According to MACE-MPA-0 (machine-learned potential), PdNiSi2 (space group Pmn21) has a formation energy of -0.5 eV per atom.

At the MACE-MPA-0 (machine-learned potential) level, InGaAl2O6 (space group Cm) (+4.5% biaxial strain in the (010) plane) shows an energy relative to the unstrained cell of 41.13 meV/atom and a mean in-plane stress, positive in tension of 12.16 GPa.